Calculated properties

K3AgBr3I [Cm]
functional: GGA-PBEsol
ΔEf: -1.41 eV atom⁻¹